Computed values

| formula | space group | system | functional | remark | substitution energy E_sub [eV] |
|---|---|---|---|---|---|
| Zr5Te4 | I4/m | Ti substituting for Zr (7-fold site), 1 in 15 | PET-MAD-S 1.6 (machine-learned potential) | - | 0.5 |
| Nb3CrAl2C2 | P3m1 | Zn dopant on an Al site (15-fold site), sublattice concentration 1/8 | r2SCAN+SOC | - | 0.6 |
| MgTi3C | Pm-3m | In dopant on a Mg site, sublattice concentration 1/8 | LDA | doubtful: it includes the strain energy of another functional's geometry | -1.6 |
| Zr3AlC2 MAX phase | - | Sb dopant on a Zr site (6-fold site), sublattice concentration 1/18 | PET-OMat-S (machine-learned potential) | - | 6.6 |
| copper (Cu) | - | Sn at a substitutional site, sublattice concentration 1/27 | r2SCAN | doubtful | 0.5 |
| ordered TaW0.5Mo0.5Se4 | P-6m2 | P dopant on a Se site (site 2 of 4), sublattice concentration 1/32 | HSE06+D3(BJ) | doubtful: the cell isn't fully relaxed | 1.5 |
| ordered Hg0.25Zn0.75S | Pm | P dopant on a S site (site 3 of 4), sublattice concentration 1/16 | r2SCAN | - | 2.6 |
| Ca8PtIn2 | P-1 | Ga dopant on an In site, sublattice concentration 1/6 | PET-OMat-S (machine-learned potential) | - | 0.2 |